DFT results

rev-vdW-DF2//r2SCAN+rVV10 predicts that the etch step *Ga + *OH + HF(g) + HF(g) → *Ga-F + HF(g) + H2O(g) (HF turning OH into H2O, with a second HF as the proton's relay, with its F going to Ga) on amorphous InGaZnO4 with an OH coverage of 6.9 nm⁻² (1.16 nm² surface cell) (remark: not checked against measurements; one patch of a glass that a learned potential made; the product is barely a minimum; the surface is metastable, as it has a lower form) has a reaction energy to the adsorbed products, referenced to the separated reactants, excluding desorption of -1.66 eV and a co-desorption energy of the two gaseous products of 1.30 eV.
r2SCAN on r2SCAN+rVV10 geometries predicts that the reaction Si-N + NH3 → Si-NH2 + H-N of one molecule with one Si-N bond in glassy Si4O5N2 (a single 1.76 Å bond taken as typical, Si under attack has 3 Si–O and 1 Si–N bonds, leaving N bridges 3 Si with angles of 111° and 119° to the attacked bond) (remark: the same calculation in r2SCAN+rVV10 missed its lab check on reaction energies; a learned potential made the glass) has a reaction energy ΔE referenced to the isolated molecule and the bare glass, negative if favorable of 1.83 eV.
rev-vdW-DF2 gives the dissociation step *CHCHCO → *C2H2 + *CO on the (211) facet of Rh (remark: not checked against measurements) a ΔE_rxn (species adsorbed separately) of -1.02 eV.
optB88-vdW//r2SCAN+rVV10 gives the reaction HfCp2Cl2 → Hf(C5H5)2Cl* + Cl* (HfCp2Cl2 = dichlorobis(cyclopentadienyl)hafnium) at a full inhibitor layer of aniline (bound by aniline → C6H6N* + ½ H2; 1.9 per nm²), less one molecule per cell, on bare Ru(0001) (1.57 nm² cell) (remark: not checked against measurements) a ΔE_rxn (separated reactants → adsorbed products) of -1.52 eV.
rev-vdW-DF2 gives AlCl(ad) + H(ad) → Al(ad) + HCl(ad) on Al/Co-terminated CoAl(110) (remark: this method puts whole depositions too far uphill) a ΔE_rxn (species adsorbed separately) of 2.52 eV.
optB88-vdW//rev-vdW-DF2 gives the reaction CH3C(C)CH2* → CH3CC* + CH2* on Al-terminated Al3Ta(110) (remark: not checked against measurements) a ΔE_rxn (species adsorbed separately) of 0.47 eV.
RPBE//rev-vdW-DF2 gives SiBrI3_ads → SiI3_ads + Br_ads on silicon-terminated tetragonal MoSi2(112) (remark: not checked against measurements) a ΔE_rxn (species adsorbed separately) of -1.60 eV.
rev-vdW-DF2//r2SCAN+rVV10 gives the reaction Ru(tmm)(CO)3 → Ru(tmm)(CO)2* + CO* (Ru(tmm)(CO)3 = tricarbonyl(trimethylenemethane)ruthenium) at a full inhibitor layer of aniline (bound by aniline → C6H6N* + ½ H2; 4.5 per nm²), less one molecule per cell, on pristine TiN(100) (1.78 nm² supercell) (remark: not checked against measurements) a ΔE_rxn (separated reactants → adsorbed products) of 0.39 eV.
rev-vdW-DF2//r2SCAN+rVV10 predicts that the reaction C4H7O2* + H* → nPrCOOH at a full inhibitor layer of butanoic acid (bound by nPrCOOH + OH* → C4H7O2* + H2O; 3.4 per nm²) on amorphous SiO2 with 4.1 OH/nm² (1.45 nm² supercell) (remark: r2SCAN+rVV10 missed its lab check on layers' densities and losses; one patch of a glass that a learned potential made; the slab has a lower form) has a reaction energy including product desorption of 1.42 eV.
RPBE//rev-vdW-DF2 gives the elementary step HCOOH* + Cl* → HCOO* + HCl* on Cu(111) (remark: not checked against measurements) a ΔE_rxn (species adsorbed separately) of 0.60 eV.
r2SCAN+rVV10//rev-vdW-DF2 predicts that the reaction Zn(C2H5)F* → Zn(C2H5)* + F* on W(110) (remark: this method puts whole depositions too far uphill; an adsorbate has partly split) has a ΔE_rxn (species adsorbed separately) of -0.20 eV.
RPBE//rev-vdW-DF2 gives the dissociation step Mo(C6H6)(NH3)(ad) → Mo(C6H6)(ad) + NH3(ad) on β-Mo2N(001) with mixed Mo/N termination (remark: this method puts whole depositions too far uphill; close to its periodic image, so may depend on the cell's size; the program warned about an electronic state) a ΔE_rxn (species adsorbed separately) of -0.69 eV.